First-principles data

According to a dielectric-dependent hybrid+SOC, the junction between Sr0.5Pb0.5Zr0.25Sn0.75O3 and Sr0.5Pb0.5ZrO3 on a (001) Sr0.5Pb0.5ZrO3 substrate (remark: this method failed a lab check: barrier for electrons) has a conduction band offset of the second layer with respect to the first layer of 0.391 eV. According to a dielectric-dependent hybrid+SOC, the junction between β-(Al0.75Ga0.25)2O3 and β-Ga2O3 on a (010) β-Al0.5Ga1.5O3 substrate has a conduction band offset of the second layer with respect to the first layer of -1.490 eV, a calculated band gap of the first layer of 6.785 eV and a calculated band gap of the second layer of 5.159 eV. At the a dielectric-dependent hybrid+SOC level, the junction between K0.5Ag0.5TaO3 and CaZrO3 on a (001) SrTiO3 substrate (remark: this method failed a lab check: barrier for electrons) shows a conduction band offset of the second layer with respect to the first layer of 2.098 eV. According to HSE06+SOC, the junction between AlGaN (Al fraction 0.9375) and InGaN (In fraction 0.0625) on a (0001) GaN substrate has a conduction band offset of the second layer with respect to the first layer of -1.415 eV, a calculated band gap of the first layer of 4.930 eV and a calculated band gap of the second layer of 2.962 eV. According to a dielectric-dependent hybrid+SOC, the junction between β-(Al0.375Ga0.625)2O3 and β-Al0.25In0.25Ga1.5O3 on a (−201) β-Ga2O3 substrate has a conduction band offset of the second layer with respect to the first layer of -0.457 eV, a calculated band gap of the first layer of 5.731 eV and a calculated band gap of the second layer of 5.051 eV. At the HSE06+SOC level, In0.0625Al0.6875Ga0.25Sb/GaSb on InAs(110) shows a conduction band offset of the second layer with respect to the first layer of -0.333 eV, a valence band offset of the first layer with respect to the second layer of -0.254 eV, a calculated band gap of the first layer of 1.206 eV and a calculated band gap of the second layer of 0.619 eV. According to HSE06+SOC, In0.125Ga0.875As0.0625P0.9375/Al0.5625Ga0.4375As0.1875P0.8125 on GaP(001) has a conduction band offset of the second layer with respect to the first layer of -0.300 eV, a valence band offset of the first layer with respect to the second layer of 0.297 eV, a calculated band gap of the first layer of 2.047 eV and a calculated band gap of the second layer of 2.044 eV. At the HSE06+SOC level, the junction between CdS and MgSSe (Se fraction 0.8125) on a (110) InP substrate shows a conduction band offset of the second layer with respect to the first layer of 1.180 eV, a valence band offset of the first layer with respect to the second layer of 0.335 eV, a calculated band gap of the first layer of 2.087 eV and a calculated band gap of the second layer of 3.602 eV. At the HSE06+SOC level, the junction between AlGaAs (Al fraction 0.375) and InAlP (In fraction 0.3125) on a (001) GaAs substrate shows a conduction band offset of the second layer with respect to the first layer of -0.312 eV, a valence band offset of the first layer with respect to the second layer of 0.586 eV, a calculated band gap of the first layer of 1.812 eV and a calculated band gap of the second layer of 2.087 eV. According to HSE06+SOC, the junction between AlGaSb (Al fraction 0.5625) and GaSb on a (001) InAs substrate has a conduction band offset of the second layer with respect to the first layer of -0.368 eV, a valence band offset of the first layer with respect to the second layer of -0.246 eV, a calculated band gap of the first layer of 1.224 eV and a calculated band gap of the second layer of 0.610 eV. According to HSE06+SOC, the junction between InSb and InGaSb (In fraction 0.75) on a (001) InSb substrate (remark: a layer has next to no gap) has a conduction band offset of the second layer with respect to the first layer of -0.099 eV, a valence band offset of the first layer with respect to the second layer of -0.064 eV, a calculated band gap of the first layer of 0.077 eV and a calculated band gap of the second layer of -0.086 eV. At the a dielectric-dependent hybrid+SOC level, the junction between β-(Al0.625Ga0.375)2O3 and β-(Al0.125Ga0.875)2O3 on a (001) β-Al0.5Ga1.5O3 substrate shows a conduction band offset of the second layer with respect to the first layer of -0.960 eV, a calculated band gap of the first layer of 6.495 eV and a calculated band gap of the second layer of 5.348 eV. According to HSE06+SOC, CdS/Cd0.3125Mg0.6875S0.875Te0.125 on InP(001) has a conduction band offset of the second layer with respect to the first layer of 0.822 eV, a valence band offset of the first layer with respect to the second layer of -0.166 eV, a calculated band gap of the first layer of 2.092 eV and a calculated band gap of the second layer of 2.748 eV. According to HSE06+SOC, the junction between AlAsP (P fraction 0.125) and AlAsP (P fraction 0.4375) on a (001) GaAs substrate has a conduction band offset of the second layer with respect to the first layer of -0.165 eV, a valence band offset of the first layer with respect to the second layer of 0.105 eV, a calculated band gap of the first layer of 1.974 eV and a calculated band gap of the second layer of 1.914 eV. According to HSE06+SOC, the junction between AlAsP (P fraction 0.5) and GaAsP (P fraction 0.1875) on a (110) GaAs substrate has a conduction band offset of the second layer with respect to the first layer of 0.127 eV, a valence band offset of the first layer with respect to the second layer of -0.693 eV, a calculated band gap of the first layer of 1.999 eV and a calculated band gap of the second layer of 1.433 eV. According to a dielectric-dependent hybrid+SOC, the junction between SrTiO3 and Sr0.5Pb0.5TiO3 on a (001) SrTiO3 substrate (remark: this method failed a lab check: barrier for electrons) has a conduction band offset of the second layer with respect to the first layer of -0.068 eV. According to HSE06+SOC, the junction between AlGaP (Al fraction 0.75) and In0.3125Ga0.6875As0.0625P0.9375 on a (110) Al0.75Ga0.25P substrate has a conduction band offset of the second layer with respect to the first layer of 0.130 eV, a valence band offset of the first layer with respect to the second layer of -0.698 eV, a calculated band gap of the first layer of 2.240 eV and a calculated band gap of the second layer of 1.672 eV. According to HSE06+SOC, In0.375Al0.625As0.4375P0.5625/AlAs on GaAs(001) has a conduction band offset of the second layer with respect to the first layer of -0.052 eV, a valence band offset of the first layer with respect to the second layer of 0.024 eV, a calculated band gap of the first layer of 1.999 eV and a calculated band gap of the second layer of 1.971 eV. According to a dielectric-dependent hybrid+SOC, β-AlGaO3/β-Al0.5Ga1.5O3 on β-Ga2O3(001) has a conduction band offset of the second layer with respect to the first layer of -0.494 eV, a calculated band gap of the first layer of 6.044 eV and a calculated band gap of the second layer of 5.391 eV. According to HSE06+SOC, Si0.0625Ge0.9375/Si0.21875Ge0.78125 on Ge(001) has a conduction band offset of the second layer with respect to the first layer of -0.042 eV, a valence band offset of the first layer with respect to the second layer of 0.094 eV, a calculated band gap of the first layer of 0.760 eV and a calculated band gap of the second layer of 0.813 eV. At the HSE06+SOC level, In0.25Al0.375Ga0.375P/AlAs0.125P0.875 on GaAs(001) shows a conduction band offset of the second layer with respect to the first layer of -0.344 eV, a valence band offset of the first layer with respect to the second layer of 0.227 eV, a calculated band gap of the first layer of 1.982 eV and a calculated band gap of the second layer of 1.864 eV. According to a dielectric-dependent hybrid+SOC, the junction between PbHfO3 and LaInO3 on a (001) YSc0.25Lu0.75O3 substrate (remark: this method failed a lab check: barrier for electrons) has a conduction band offset of the second layer with respect to the first layer of 0.872 eV. According to HSE06+SOC, the junction between InGaP (In fraction 0.9375) and GaAsSb (Sb fraction 0.625) on a (001) In0.9375Ga0.0625P substrate has a conduction band offset of the second layer with respect to the first layer of 0.224 eV, a valence band offset of the first layer with respect to the second layer of -0.972 eV, a calculated band gap of the first layer of 1.412 eV and a calculated band gap of the second layer of 0.663 eV. According to HSE06+SOC, the junction between Si0.09375Ge0.8125Sn0.09375 and SiGe (Ge fraction 0.65625) on a (001) Ge substrate has a conduction band offset of the second layer with respect to the first layer of -0.163 eV, a valence band offset of the first layer with respect to the second layer of 0.321 eV, a calculated band gap of the first layer of 0.580 eV and a calculated band gap of the second layer of 0.737 eV. According to HSE06+SOC, the junction between In0.4375Al0.5625As0.75Sb0.25 and InP on a (001) InP substrate has a conduction band offset of the second layer with respect to the first layer of -0.381 eV, a valence band offset of the first layer with respect to the second layer of 0.518 eV, a calculated band gap of the first layer of 1.247 eV and a calculated band gap of the second layer of 1.384 eV. At the HSE06+SOC level, MgS0.0625Se0.9375/InP on InP(110) (remark: this method failed a lab check: barrier for electrons) shows a conduction band offset of the second layer with respect to the first layer of -0.758 eV. At the HSE06+SOC level, the junction between Ge and In0.5Al0.1875Ga0.3125P on a (110) Ge substrate (remark: this method failed a lab check: barrier for electrons) shows a conduction band offset of the second layer with respect to the first layer of 0.306 eV. At the HSE06+SOC level, AlAs0.1875P0.8125/Al0.0625Ga0.9375P0.875Sb0.125 on GaAs(001) shows a conduction band offset of the second layer with respect to the first layer of 0.399 eV, a valence band offset of the first layer with respect to the second layer of -0.740 eV, a calculated band gap of the first layer of 1.854 eV and a calculated band gap of the second layer of 1.514 eV. According to HSE06+SOC, the junction between InP and InAlAs (In fraction 0.4375) on a (110) InP substrate has a conduction band offset of the second layer with respect to the first layer of 0.286 eV, a valence band offset of the first layer with respect to the second layer of -0.173 eV, a calculated band gap of the first layer of 1.384 eV and a calculated band gap of the second layer of 1.497 eV. At the HSE06+SOC level, Si0.125Ge0.875/AlAs on Ge(110) (remark: this method failed a lab check: barrier for electrons) shows a conduction band offset of the second layer with respect to the first layer of 0.018 eV. According to HSE06+SOC, the junction between SiGe (Ge fraction 0.0625) and SiGe (Ge fraction 0.28125) on a (001) Si substrate has a conduction band offset of the second layer with respect to the first layer of 0.072 eV, a valence band offset of the first layer with respect to the second layer of -0.231 eV, a calculated band gap of the first layer of 1.073 eV and a calculated band gap of the second layer of 0.915 eV. At the HSE06+SOC level, the junction between InGaP (In fraction 0.5) and AlGaAs (Al fraction 0.4375) on a (001) GaAs substrate shows a conduction band offset of the second layer with respect to the first layer of 0.205 eV, a valence band offset of the first layer with respect to the second layer of -0.230 eV, a calculated band gap of the first layer of 1.940 eV and a calculated band gap of the second layer of 1.916 eV.